Computed values

compound  space group  method  density [g/cm³]  energy above competing phases [meV/atom]  cohesive energy [eV/atom]  measured
lawrencite (FeCl2)  R-3m  r2SCAN  3.13  -127  3.52  density = 3.16 g/cm³ (CdCl2 type, artificial material), cohesive energy = 3.47 eV per atom (heats of formation)